With r2SCAN+D3(BJ), we obtain for CaSn2ZnO4 (No. 99) a calculated band gap of 1.8 eV.
Calculations on LiMg14MnO16 (No. 123) with GGA-PBEsol yield a magnetic moment of 0.1 μB per atom.
Calculations on Ho3Fe4Ga2Si2 (No. 71) with GGA-PBE yield a formation energy of -0.4 eV per atom.
With HSE06@PBE, we obtain for ordered Cd0.5Zn0.5Te (No. 156) (under biaxial strain of +1.5% in the (0001) plane, other dimensions fixed) a calculated smallest direct gap of 1.274 eV.
With AM05, we obtain for Hf2Au (No. 139) (in the unit cell of Hf2Cu) a density of states within about 0.2 eV of the Fermi level of 0.332 states/eV per atom and a mean Fermi velocity of 5.563 10⁵ m/s.
Calculations on LuCoMnO4 (R3m) with WC (remark: doubtful) yield a density of states within about 0.2 eV of the Fermi level of 0.283 states/eV per atom and a spin polarisation near the Fermi level of -70.98 %.
With GGA-PBEsol, we obtain for ordered Sc0.5In0.5N (No. 166) ((0001) in-plane biaxial strain of +2%) a strain normal to the (0001) plane of -1.133 %.
With r²SCAN, we obtain for W2Mo (No. 164) a calculated band gap of 0.0 eV.